At the rVV10 level, Br3 Cl1 H3 I2 Lu3 [Cm] shows a bulk modulus of 30 GPa.

At the MACE-MPA-0 (machine-learned potential) level, Ge2 Ni1 Ru1 Sr1 [I-4m2] shows a lowest optical phonon at the zone centre (negative if imaginary) of 107.3 cm⁻¹.

According to GGA-PBEsol, Cd1 P3 Sb1 Si2 Zn1 [P1] (at 8 GPa) has a lowest optical phonon at the zone centre (negative if imaginary) of 46.34 cm⁻¹.

At the GGA-PBEsol level, In1 N4 Sc1 Y2 [Cmmm] shows a formation energy of -1.38 eV per atom.

At the mBEEF level, Ba1 Ca1 Se4 Sr2 [P2/m] (remark: doubtful) shows an electron effective mass of 0.44 electron masses.

At the r²SCAN level, AlAs (aluminum arsenide) [P4<sub>2</sub>/mnm] (-1.2% uniaxial strain along [110]) shows an energy relative to the unstrained cell of 0.826 meV/atom and a uniaxial stress, positive in tension of -0.901 GPa.

At the r²SCAN+SOC level, Ga1 P1 Zr2 [R-3m] shows a calculated band gap of 0.00 eV.

According to GGA-PBEsol, Al1 Cu2 In1 S4 [I-42m] (on the lattice of Cu2GaAlS4) has a lowest optical phonon at the zone centre (negative if imaginary) of 60.34 cm⁻¹.